Calculated properties

Compound; Symmetry; Case; Method; Remark; Result
wurtzite aluminium nitride; P6_3mc; Zr-for-Al substitution neighboring a Ca-for-Al substitution (Zr(Al)–Ca(Al)), charge -1, spin 1/2, about Cs symmetry, nucleus: Al with 4 N at 1.84 to 1.90 Å, 3.21 Å from the atom with the most spin, mean of 2 alike; HSE06; the isotropic part lacks core polarization; "aluminum-27 A-tensor principal value closest to zero 33.3 MHz; ²⁷Al principal hyperfine constant Aii (middle in magnitude) 33.7 MHz; largest-magnitude principal value of the ²⁷Al hyperfine tensor 39.4 MHz"
Pt on S's site in free-standing monolayer 1T-SnS2; -; -; r2SCAN+rVV10; "a lower bound, as the guest's own compounds aren't counted; not checked against measurements"; "formation energy of the neutral defect, Sn-rich, relative to face-centred cubic Pt 1.24 eV; formation energy of the neutral defect, S-rich, relative to face-centred cubic Pt 1.93 eV"
clean (110) surface of molybdenum; -; N atom (bonded to 2 C and Hf) of intact adsorbed Hf(NEt2)4, surface coverage 0.65 nm⁻²; PBEsol ΔSCF on r2SCAN+rVV10 geometries; "not checked against measurements; the hole is probably overscreened in this small cell; a charge-transfer final state, so the main line may lie higher"; core-level N 1s binding-energy shift (relative to N bonded to 2 C and Hf in gaseous Hf(NEt2)4, after adding the adsorbate-free surface's work function) 0.14 eV
monoclinic ZrO2; P21/c; Cl on O's site next to Ga on Zr's site, in its lowest form at each charge; HSE06; not checked against measurements; "lowest principal value of the force dipole tensor at defect charge q = 0 (positive when it dilates the crystal) -2.0 eV; second-largest principal component of the elastic dipole tensor for charge state 0 (positive if the defect expands the lattice) 10.6 eV; elastic dipole tensor, max. principal value (q = 0, > 0 for expansion) 16.0 eV"
zincblende gallium(III) arsenide; F-43m; Ni-for-Ga substitution (Ni(Ga)), neutral charge state, spin moment 3 μB, defect density 1×10²⁰ cm⁻³; HSE06 (partly with r2SCAN force constants) + T-matrix and Boltzmann transport; "the same calculation in r2SCAN missed its lab check; leaves out scattering by the defect's spin or reorientation; from a small supercell, whose images affect the defect strongly"; "kL (T = 300 K, boundary scattering length 20 nm) 6.21 W/m·K; kL (T = 300 K, boundary scattering length 100 nm) 12.5 W/m·K; kL (T = 300 K, boundary scattering length 1000 nm) 21.0 W/m·K"
dinickel silicide; Pnma; Y-for-Si substitution (Y(Si)), element-rich limits at μi = μi(pure element) or where a vacancy formation energy reaches zero, other compounds neglected; PBEsol on r2SCAN geometries; not checked against measurements; "solution energy of Y under Ni-rich conditions, relative to bulk Y 0.35 eV; solution energy of Y under Si-rich conditions, relative to bulk Y 2.23 eV"
Ru2Si; Pnma; unsupported 0.2-nm-thick nanosheet with (010) faces, made, 1 atom thick, at 300 K, current in the [001] direction; RPBE on rescaled r2SCAN geometries; not checked against measurements; "ballistic conductance divided by width (Gb/W) 1.42 G₀/nm; Sharvin conductance per unit area 0.545 ×10¹⁵ S/m²; Sharvin conductance per unit area relative to the bulk value 1.02; conductivity relative to bulk at the same constant relaxation time 0.813; ratio of majority-spin to total ballistic conductance 19 %"
bridged organosilica glass (SiCOH) with 25% CH2 and 75% O bridges (simulated as Si32C16O48H32); -; reaction Si-O + CH3OH → Si-OCH3 + H-O of one molecule with one Si-O bond, one bond chosen for a low TS, 1.64 Å long, coordination 3 O + 1 C at the attacked Si and 2 Si at the leaving O, angle at that O 131°; transition-state theory on r2SCAN+rVV10; "not checked against measurements; the glass is a bond-switching model; the highest of 2 saddles; rough, as the saddle's unstable mode wasn't resolved; no tunnelling or back reaction"; "base-10 logarithm of the ZPE-inclusive rate prefactor in s⁻¹ at 25 °C 12.1; log10(k/s⁻¹) at 400 °C, with the molecule already next to the bond 0.7; log10 per-bond rate (s⁻¹, equilibrated with 1 bar of gas, 400 °C) -2.6; base-10 logarithm of the ZPE-inclusive rate prefactor in s⁻¹ at 400 °C 11.5; log10(k/s⁻¹) at 900 °C, with the molecule already next to the bond 5.1; log10 per-bond rate (s⁻¹, equilibrated with 1 bar of gas, 900 °C) 0.1"
bare Rh(111); -; Cl atom (bonded to 3 Rh of the surface) of reacted SiHCl3 (split into Cl2Si (on Rh), H (on Rh) and Cl (on Rh)), coverage 1.01 per nm²; PBEsol ΔSCF on r2SCAN+rVV10 geometries; "not checked against measurements; other products may be lower"; BE(Cl 2p3/2) + Φ(adsorbate-free surface) − BE(Cl 2p3/2, Cl bonded to Si in SiHCl3 gas) -2.57 eV
amorphous indium zinc oxide with an atomic In:Zn ratio of 1:2; -; O atom (neighbours Zn at 1.95 Å (which has 4 O), Zn at 2.03 Å (4 O), Zn at 2.06 Å (4 O), In at 2.18 Å (6 O)), quenched sample no. 6, free of defects, convolved with a 1 eV broadening function, energies calibrated on the observed peak of ZnO; LAK with a full core hole on r2SCAN geometries; "such values missed their lab check; a learned potential made the glass"; "O K-edge absorption threshold (taken at a cross-section of 0.25 Mb) 532.00 eV; spectral centroid Ec of the oxygen K-edge absorption in the range 528 to 548 eV 538.21 eV; O K-edge XAS peak position (1st of 3 peaks) 534.8 eV; energy of the 2nd of 3 peaks in the O K-edge XANES 537.3 eV; O K-edge XANES peak position (peak 3 of 3) 542.5 eV"
α-cristobalite SiO2(101) with 4.9 single silanols per nm²; -; gain peak (mostly the O-H stretch of hydrogen-bonded OH bonded to Si) in the infrared difference spectrum (after less before, reacting groups only, field normal to the surface, 20 cm-1 line width) of the step O-HfCl3* + MeOH → O-HfCl2(OMe)* + HCl (earlier: HfCl4 binds at O-H and loses Cl as HCl), 1.6 nm² cell; r2SCAN+rVV10; "not checked against measurements; the product may have lower forms"; height-matched single-line IR intensity gained per simulation cell 160 km/mol
diamond (carbon); -; Y substitutional (Y(C)), spin-polarized, total moment 0 μB at charge state +1 and 1 μB at charge state 0; HSE06; "the spin is unsure; may be a broken-symmetry spin state"; "generalised configuration coordinate offset ΔQ between the +1 and 0 charge states 0.34 amu^½ Å; ΔR_max between charge states +1 and 0 0.03 Å"
the reaction HfCp2(NH)* → HfCp2* + NH* on Hf/N-terminated HfN(100); -; -; rev-vdW-DF2; the barrier may be far too high, as the path may not begin at the reactant's lowest pose; "Hf–N distance in the transition state, breaking bond 3.23 Å; absolute value of the transition-state imaginary frequency, frozen slab 187 cm⁻¹; net Bader charge on the adsorbate in the activated complex -0.93 e; ZPE(TS) − ZPE(reactant state) 0.08 eV"
SiH3CH3(ads) → SiH2CH3(ads) + H(ads) on MoSi2(112) (tetragonal, Si termination, Cl precoverage 8.1 nm⁻²); -; periodic surface cell of 1.24 square nanometres; optB88-vdW//rev-vdW-DF2; "the same calculation in rev-vdW-DF2 missed its lab check on clean surfaces' barriers; the layer has a lower arrangement that the search missed; the surface itself rearranges; the layer rearranges into a higher form than its reference, and a lower one may exist; may include a further rebuilding of the surface; it binds differently on the clean surface"; ETS(covered) − ETS(clean), both relative to the gas phase 1.32 eV
amorphous indium zinc oxide with an atomic In:Zn ratio of 5:1; -; "O atom (neighbours In at 2.08 Å (which has 5 O), In at 2.12 Å (5 O), In at 2.24 Å (6 O), In at 2.27 Å (6 O); 3.43 Å from the defect) at an O vacancy (charge +2; the missing O was bonded to 4 In; nearest metals In at 2.3 Å, In at 2.5 Å, In at 2.6 Å, In at 2.7 Å and Zn at 3.2 Å), 1 eV smearing, energy calibration from the experimental ZnO peak position"; r2SCAN with a full core hole; "such values missed their lab check; a learned potential made the glass"; "O K-edge absorption threshold (taken at a cross-section of 0.25 Mb) 531.21 eV; spectral centroid Ec of the oxygen K-edge absorption in the range 528 to 548 eV 538.38 eV; O K-edge XAS peak position (1st of 3 peaks) 533.1 eV; energy of the 2nd of 3 peaks in the O K-edge XANES 538.8 eV; O K-edge XANES peak position (peak 3 of 3) 541.3 eV"
gaseous GeCpMe2; -; name: (cyclopentadienyl)dimethylgermanium; ωB97M-V//ωB97X-D3(BJ); not checked against measurements; adiabatic electron affinity (AEA) 1.77 eV
surface reaction Al(Me-amd)(CH3)2* ⟶ Al(CH3)2* + Me-amd* on an Al-terminated Ni2Al3(10-11) slab; -; Me-amd: N,N'-dimethylacetamidinate; RPBE//rev-vdW-DF2; this method puts whole depositions too far uphill; energy of reaction with all species adsorbed separately -0.57 eV
single Ta adatom at a close-packed step of fcc Co(100); -; -; transition-state theory on RPBE; "the same calculation in r2SCAN+rVV10 missed its lab check on barriers; the adatom is metastable, as it's lower once it enters or rearranges the surface; the prefactor is assumed, and may be tenfold off"; "per-path rate constant for interlayer exchange down the step at 25 °C 970 s⁻¹; per-path rate constant for interlayer exchange down the step at 100 °C 69000 s⁻¹; per-path rate constant for interlayer exchange down the step at 250 °C 8.9e+06 s⁻¹; per-path rate constant for interlayer exchange down the step at 400 °C 1.3e+08 s⁻¹"
Ti2AlN; P63/mmc; cleavage on the (10-10) plane, MAX-phase structure, a corrugated cut whose sides interlock by 0.86 Å, with Al outermost on both sides; PBEsol on rescaled r2SCAN geometries; not checked against measurements; Griffith work of fracture after relaxation in a 1×1 in-plane cell (both fracture surfaces together) 3.99 J/m^2
low-density a-InGaZnO4 (ρ = 5.53 g/cm³); -; "Ga atom (neighbours O at 1.83, 1.84 and 1.86 Å; H at 1.66 Å; nearest metal In at 3.02 Å; 1.66 Å from the defect) at an O vacancy holding one H (charge 0; as H on metal; the missing O was bonded to 2 In, 1 Ga and 1 Zn; nearest metals Ga at 1.8 Å, In at 2.0 Å, In at 2.5 Å, Zn at 2.6 Å and In at 3.2 Å)"; HSE06 on r2SCAN geometries; "a learned potential made the glass; this form is never the stable one in HSE06"; "spin-up minus spin-down s-electron count in the atomic PAW sphere 0.011 electrons; np↑ − np↓ within the atomic PAW sphere 0.019 electrons; spin-up minus spin-down d occupation in the atom's PAW sphere 0.005 electrons"
isolated Fe atom adsorbed at the B-type ledge of Hf(0001) (triangular microfacet geometry); -; -; r2SCAN+rVV10; "the adatom is metastable, as it's lower once it enters or rearranges the surface; functionals disagree on its spin; the slab's magnetism may be an artefact"; energy at the lower step edge relative to the terrace -0.716 eV
argutite (germanium oxide); -; Si-for-Ge substitution neighboring an Al-for-Ge substitution (Si(Ge)–Al(Ge)), charge 0, spin 1/2, about Cs symmetry, nucleus: O with 1 Si at 1.78 Å and 2 Ge at 1.89 to 1.95 Å, 2.54 Å from the atom with the most spin, mean of 2 alike; HSE06; -; "¹⁷O principal hyperfine coupling constant (smallest in magnitude) 2.24 MHz; principal component of A(¹⁷O) with the second-largest magnitude 2.39 MHz; ¹⁷O A-tensor eigenvalue of largest magnitude -14.2 MHz; A_iso^core(¹⁷O) 4.34 MHz"
the gas-phase protolysis CrO2Cl2 + HN(CH3)2 → CrO2(N(CH3)2)Cl + HCl; -; -; CCSD(T)//ωB97X-D3(BJ); the same calculation in ωB97M-V missed its lab check on transition metals' reaction enthalpies; H(products) − H(reactants) at 298 K -41.2 kJ mol⁻¹
F dopant at the O site of amorphous Ga-Zn-O with cation ratio Ga:Zn = 1:1; -; at the oxygen site bound to gallium at 1.80 and 1.83 Å and to zinc at 1.95 Å before defect formation; HSE06 (relaxed in HSE06); "a learned potential made the glass; not checked against measurements; one site in one model"; Fermi level, counted upwards from the conduction band minimum, at which the ion takes two electrons and parts into a neutral O vacancy and a distant ion (charge +1) 0.08 eV